First-principles data

ZrGeSi [F222, no. 22] was studied in PBEsol, where its volume equals 16.9 A^3/atom.